DFT-HSE06 predicts that Ag<sub>2</sub>HgS<sub>3</sub>SeSi [Cm] has a calculated smallest valence-to-conduction band gap at the same k-point of 1.567 eV.